We ran DFT-r2SCAN on the Ta3Rh(2 1 1) surface (#223) and found that its work function φ is 4.1 eV.
When Tl2AsSe (#123) is calculated with DFT-r2SCAN, the enthalpy of formation is -0.1 eV per atom.
We ran DFT-r2SCAN on YSc7B16 (#191) and found that its cell volume per atom is 10 Å³/atom.
When Hf3PSe3 (#214) is calculated with r2SCAN+rVV10, the cell volume per atom is 21 Å³/atom.
We ran DFT-r2SCAN on the Ni4Zn3Si(1 0 4) surface (#123) and found that its ΔE_ads of undissociated H2 at the r²SCAN level is -0.39 eV.
We ran DFT-r2SCAN on the Rb2AgIn7(0 0 1) surface (#115) and found that its surface formation energy is 0.5 J/m2.
When LaCu4Zn2 (Pnma) is calculated with r2SCAN+rVV10, the cell volume per atom is 15 Å³/atom.
We ran DFT-r2SCAN on Sc16AgAl47 (#139) and found that its enthalpy of formation is -0.5 eV per atom.
When AlSb(BO3)2 (#5) is calculated with the study of doping limits (r2SCAN, against HSE06's band edges), the n-type pinning energy below the CBM is 1.38 eV.
When the Fe4Rh3(01-12) surface (#166) is calculated with DFT-r2SCAN, the work function φ is 4.1 eV.
We ran DFT-r2SCAN on LiCo2S4 (Fd-3m) and found that its G is 9 GPa and its Young's modulus E is 27 GPa.
When Zr2BN (#63) is calculated with DFT-r2SCAN, the calculated density is 6.68 g/cc, the energy relative to competing phases is 45 meV atom⁻¹, the cohesive energy per atom is 6.96 eV per atom and the electronic density of states at the Fermi level N(EF) is 0.30 per eV per atom.
When MoSi2O6 (#15) is calculated with r2SCAN+U (on a learned potential's structures, which DFT didn't relax again where its forces were small, with any size correction from that potential's own relaxations) (remark: here with no correction for the supercell's size), the hydrogen interstitial migration energy along the most favorable pathway is 0.926 eV.
We ran a hydrogen-like model (on r2SCAN's band mass) on the point defect Ag(i) in gallium mononitride (remark: a hydrogen-like estimate) and found that its donor transition level below the conduction band minimum is 0.03 eV.
We ran DFT-r2SCAN on ZnAl10O16 (#8) and found that its magnetic moment is 0.0 μB/atom.
We ran RPBE on HfZrN2 (#166) (compare: structure) and found that its RPBE equilibrium volume is 12.15 Å³/atom and its RPBE enthalpy of formation ΔHf at 0 K is -1.516 eV per atom.
We ran r2SCAN+rVV10 on MgCd3Te4 (P-43m) and found that its calculated density is 5.27 g/cc, its energy relative to competing phases is 2 meV atom⁻¹ and its cohesive energy per atom is 2.61 eV per atom.
When BaCa2Sn2O7 (#36) is calculated with DFT-r2SCAN, the high-frequency dielectric constant ε∞ (r2SCAN) is 3.92.
We ran HSE06+D3 on PbBrF (P4/nmm) and found that its calculated VBM–CBM gap is 3.5 eV.
We ran DFT-r2SCAN on the Ba4Nb2O9(0001) surface (#176) (remark: may be polar) and found that its surface formation energy is 1.3 J/m2.
When the Al3BC(11-20) surface (#185) is calculated with DFT-r2SCAN, the surface formation energy is 1.7 J/m2.
We ran r2SCAN+rVV10 on the (011) surface of RbSbF5 (P1) and found that its surface formation energy is 0.2 J/m2.
We ran DFT-HSE06 on Gd7Ni8SbO16 (#12) (remark: the magnetic order is undecided) and found that its largest local moment is 6.88 μB, its spontaneous magnetization is 0.93 T and its energy gain of the FM state over the most stable alternative spin configuration is -5 meV per magnetic atom.
We ran HSEsol on Ba7SrAs16S32 (#1) and found that its magnetic moment is 0.0 μB/atom.